First-principles data

[r2SCAN] SrMg2Al (#63): average Sr Bader charge = 1.26 e, average Mg Bader charge = 0.82 e, average Al Bader charge = -2.89 e
[r2SCAN] MnCo5Ga4 (P4/mmm): J_s = 0.48 T, spin polarization P at the Fermi energy = 11 %
[r2SCAN] V13Mo3 (#38): density of states at the Fermi level = 1.35 per eV per atom
[r²SCAN+U shifted to the HSE06 gap] Ac3WO7 (#63): calculated onset energy in excess of the band gap E_g = 0.40 eV, photon energy hν at the 10 per micron onset of direct absorption = 3.87 eV, direct contribution to the absorption coefficient at 589 nm = 0.34 per μm, ideal solar conversion efficiency of a 0.5 micron thick PV cell without phonon-assisted absorption = 9.2 %
[r2SCAN] CaCu3In2 (#63): wavelength of the dip in reflectivity = 690 nm, reflectance at the local minimum of the reflection spectrum = 64 %
[r2SCAN] FeIr4CuGa2 (#123): nearest-neighbour bond length d(Fe–Ir) = 2.59 Å, nearest-neighbour bond length d(Ir–Ga) = 2.59 Å, nearest-neighbour bond length d(Ir–Cu) = 2.60 Å
[r²SCAN+rVV10 shifted to the HSE06 gap] RbK2ZnCl5 (#140): photon energy hν at the 1 per micron onset of direct absorption = 5.88 eV, calculated onset energy in excess of the band gap E_g = 0.17 eV, photon energy hν at the 10 per micron onset of direct absorption = 6.84 eV, direct contribution to the absorption coefficient at 589 nm = 0.00 per μm, ideal solar conversion efficiency of a 0.5 micron thick PV cell without phonon-assisted absorption = 0.0 %
[r2SCAN] Pa2VF11 (#15): formation enthalpy = -3.85 eV atom⁻¹
[r²SCAN+U] CsNpF6 (#148): energy separation between the spin-up and spin-down valence band maxima = 2.02 eV, E_CBM(opposite spin) − E_CBM = 0.50 eV
[r²SCAN+rVV10] NH3BH3 (#31): valence-band separation E_v1 − E_v2 = 0.22 eV
[r2SCAN] NbMnFeGa (F-43m): elastic tensor component C11 = 171 GPa, elastic tensor component C12 = 132 GPa, elastic tensor component C44 = 104 GPa
[HSE06] Hf2ZrNi2Pd2P4 (Pm): calculated energy band gap = 0.00 eV
[r2SCAN] Am2O2I (#12): mean Bader atomic volume of americium = 21.3 Å^3, mean Bader atomic volume of oxygen = 14.0 Å^3, mean Bader atomic volume of iodine = 42.1 Å^3
[r²SCAN+U+rVV10] KAgCrCl6 (#5): V/N = 26.6 Å3/atom
[r2SCAN] Na2BeSe2 (#72): elastic tensor component C44 = 14.4 GPa, elastic tensor component C55 = 22.3 GPa, elastic tensor component C66 = 17.9 GPa
[r²SCAN+rVV10] Cs2Cd2SeS2 (C2/m): nearest-neighbour bond length d(Cd–S) = 2.58 Å, nearest-neighbour bond length d(Cd–Se) = 2.58 Å, nearest-neighbour bond length d(Cs–Se) = 3.48 Å
[r²SCAN+rVV10] Ba2ThTiS6 (#12): electric field gradient V_zz at Ba = -4.59 ×10²¹ V/m², EFG asymmetry parameter η at the Ba site = 0.74, Ba quadrupolar coupling magnitude = 26.2 MHz, highest NQR transition frequency for Ba = 14.2 MHz, electric field gradient V_zz at Th = 6.16 ×10²¹ V/m², EFG asymmetry parameter η at the Th site = 0.73
[r²SCAN+rVV10 shifted to the HSE06 gap] WMo3Se4S4 (#156): long-wavelength limit of the optical refractive index n_∞ = 3.55, ε_∞ = 12.6, index of refraction n for 589 nm light = 4.42, double refraction at long wavelengths = 0.776, birefringence at a wavelength of 589 nm = 1.523, photon energy hν at the 1 per micron onset of direct absorption = 1.79 eV
[r2SCAN] LaTaN2 (#166): ε″ (interband, 3 eV) = 3.8, ε″ (interband, 5 eV) = 4.7
[HSE06] RbKRu2S4 (C2): calculated energy band gap = 0.87 eV
[r²SCAN+rVV10] DyTlPo2 (#166): V/N = 35.9 Å3/atom
[r²SCAN shifted to the HSE06 gap] LaPtAlO6 (#149): calculated onset energy in excess of the band gap E_g = 0.00 eV, photon energy hν at the 10 per micron onset of direct absorption = 0.50 eV, direct contribution to the absorption coefficient at 589 nm = 26 per μm, ideal solar conversion efficiency of a 0.5 micron thick PV cell without phonon-assisted absorption = 11.4 %
[r²SCAN + SOC] Cu3NbSeS3 (#160): spin-orbit-induced spin splitting in the valence band = 0.00 meV, conduction-band spin splitting = 0.00 meV, spin-splitting parameter α of the conduction band = 0.07 eV Å
[r²SCAN+rVV10] Na2Ca3PaSe6 (#12): V/N = 25.7 Å3/atom